Computed values

## BF3/hydroxylated wz-ZnO(0001) with a bridging OH coverage of 5.6 nm⁻², molecularly adsorbed at 0.92 per nm²
RPBE-D3//r2SCAN+rVV10 results
remark: not checked against measurements; the slab has an unscreened polarization field; a bond of the surface opens
adsorbate binding energy E_b (more negative = stronger binding): -2.00 eV

## AlHF2 adsorbed on the Al-terminated NiAl(100) surface
r2SCAN+rVV10//rev-vdW-DF2 results
remark: the same calculation in rev-vdW-DF2 missed its lab check
adsorption energy ΔE_ads (exothermic negative): -2.89 eV
formation energy, ΔE_form, using solid Al, HF gas and H2 gas as references: -5.06 eV

## Si-precovered Rh(111) (9.9 Si per nm²) with adsorbed RhF6, lateral cell area: 1.01 nm²
RPBE//rev-vdW-DF2 results
remark: the same calculation in rev-vdW-DF2 missed its lab check on clean surfaces; an adsorbed state may be short-lived; it may split as it lands
adsorption energy ΔE_ads (exothermic negative): -6.51 eV
weakening of adsorption relative to the clean surface (positive if weaker): -3.45 eV

## CH3C(CH3)NH* on Hf/N-terminated HfN(100)
optB88-vdW//rev-vdW-DF2 results
remark: the same calculation in rev-vdW-DF2 missed its lab check
adsorption energy ΔE_ads (exothermic negative): -1.99 eV
formation energy taking CH4(g), NH3(g) and H2(g) as reference states: 1.10 eV